At the the study of a defect (r2SCAN, against HSE06's band edges) level, interstitial Ca in SrAl2O4 (space group P63) shows a defect's formation energy in mid-gap, under the growth that favours it of -1.79 eV and an interstitial's formation energy in mid-gap, from its element of -2.69 eV.
According to DFT (r2SCAN), TiRh4Be3 (space group P4/mmm, #123) has an energy of formation of -0.77 eV/atom.
At the DFT (r2SCAN) level, Zn3V2TeO10 (space group P21/c, #14) shows a bulk modulus of 70 GPa.
At the r2SCAN, against HSE06's band edges level, an interstitial Ag atom in BaSi4O9 (space group P321, #150) shows a defect's donor level, below the conduction-band bottom of 1.22 eV, a defect's acceptor level, above the valence-band top of 5.23 eV and a defect's deepest level, from the nearer band edge of 1.22 eV.
According to DFT (r2SCAN), GeSi2O6 (space group C2/c, #15) has an electronic permittivity by r2SCAN of 2.41.
According to DFT-LDA, the (102) surface of Nb3N (space group Pnma) has a surface energy of 2.70 J/m2.
At the the study of a defect (r2SCAN, against HSE06's band edges) level, Cr incorporated on the Al sublattice in ordered In0.25Al0.75As (space group P-43m, #215) shows a defect's formation energy in mid-gap, under the growth that favours it of 1.30 eV.
According to DFT (PBEsol), Ti2V2C3 (space group C2/m, #12) has a volume of 10.6 Å³/atom.
At the the study of doping limits (r2SCAN+rVV10, against HSE06's band edges) level, Cu2CdGeTe2Se2 (space group C2, #5) shows a n-type doping limit below the conduction-band bottom of 0.30 eV and a p-type doping limit above the valence-band top of -0.07 eV.
At the DFT (r2SCAN) level, Zr2V3Si4 (1 0 -2) (space group P21/c, #14) shows a work function of 3.53 eV.
According to DFT (r2SCAN), Zr2CoNi (space group Fm-3m, #225) has a largest atomic moment of 1.49 μB, a magnetisation of 0.03 T, a size of the spin polarisation at Fermi level of 4 % and a lead of parallel spins over the best other order of 5 meV per magnetic atom.
At the DFT (r2SCAN) level, Hf6Co7Ga16 (space group Fm-3m) shows a density of 10.19 g/cm³, an energy above competing phases of 60 meV/atom, a cohesive energy of 4.39 eV/atom and a states at Fermi level of 0.60 per eV per atom.
At the DFT (r2SCAN) level, Ni2TiGe (1 1 0) (space group Fm-3m, #225) shows an adsorption energy of whole NH3 in r2SCAN of -1.33 eV.
At the the study of doping limits (r2SCAN+rVV10, against HSE06's band edges) level, CuAuIn2Te2Se2 (space group C2) shows a n-type doping limit below the conduction-band bottom of 0.29 eV and a p-type doping limit above the valence-band top of 0.08 eV.
At the vdW-DF3-opt2 level, HgHfS2 (space group P2/m, #10) shows a density of 7.40 g/cm³, an energy above competing phases of 28 meV/atom and a states at Fermi level of 0.22 per eV per atom.
According to DFT (r2SCAN), MgIrSn (space group Pnma, #62) has a bulk modulus of 94 GPa.
At the hybrid DFT (HSE06) level, K2SnTe3 (space group Cmce, #64) shows a theoretical least direct gap of 1.65 eV and a theoretical band gap with spin-orbit coupling of 1.47 eV.
According to DFT (r2SCAN), PrCoSi (space group P4/nmm, #129) has a shear modulus of 39 GPa and a Young's modulus of 97 GPa.
At the DFT (r2SCAN) level, ThAu2 (space group P6/mmm, #191) shows a density of 15.23 g/cm³, an energy above competing phases of -62 meV/atom, a cohesive energy of 5.04 eV/atom and a states at Fermi level of 0.53 per eV per atom.
According to DFT (r2SCAN), the (103) surface of Fe2Co (space group I4/mmm) has an adsorption energy of O by r2SCAN of -1.097 eV.
According to DFT (r2SCAN), K3BiO4 (space group P-1, #2) has an energy of formation of -1.43 eV/atom.
According to RPBE, Cu4BiP10 (0001) (space group R3m, #160) has an adsorption energy of C by RPBE of 4.24 eV.
At the RPBE level, CuGe2As3 (space group Cc, #9) (remark: relaxed again to a volume 9% larger than its try's) shows an adsorption energy of H by RPBE of -0.42 eV.
According to DFT (r2SCAN), yttrium disilicide (1 1 0) (space group I4/mmm, #139) has an adsorption energy of whole NH3 in r2SCAN of -1.03 eV.